First-principles data

Formula  Symmetry  Case  Method  Average binding energy per Li atom in the voids [eV]  Average Li insertion potential vs. Li metal [V]  Relative volume change on filling with lithium [%]  Incorporated Li content x (atoms/f.u.)  Energy above competing phases after full Li insertion [meV/atom]
Ni1 O8 Tc2  P-3  element: Li  r2SCAN+U  2.67  2.67  -10.8  1  56
As1 Fe1 O4  P3_121  element: Li  r2SCAN+U  3.20  3.20  -2.9  1  38